When the (11-20) surface of Ba2Pt in R-3m (13.5 Å film) is calculated with r²SCAN+SOC, the DOS within ~0.2 eV of EF is 0.626 states/eV per atom.
When Hg3Pb3SeTeS4 in No. 8 is calculated with DFT-PBEsol, the V/N is 28.4 A^3/atom.
We ran DFT-HSE06 on Cu substituting for Mg (site 2 of 5) in Mg15Sb in P-6m2 (1 in 45) and found that its DOS within ~0.4 eV of EF is 0.330 states/eV per atom.
When a (111)-oriented film of Zn2Pd6B (film thickness ~9 Å, plane indexed on the ordered lattice, Ni replacing the outermost Pd atoms) is calculated with v2-sregTM (remark: doubtful), the DOS within ~0.2 eV of EF is 0.729 states/eV per atom.